{"formula": "[Ba(C10H12N2O8)(H2O)2]²⁻ in aqueous solution", "case": "roughly dodecahedral, singlet, ligand bound by 2 amine N and 4 carboxyl O; ligand, in any protonation state: ethylenediaminetetraacetate", "xc": "ωB97M-V/SMD//B3LYP-D4 with no outer waters", "smallest Wiberg index between barium and a coordinated carboxyl oxygen": 0.04, "largest Wiberg bond index between Ba and a carboxyl O of the ligand": 0.06, "smallest Ba–O(water) Wiberg bond index (WBI)": 0.03, "Ba–H₂O Wiberg bond order (highest value)": 0.04}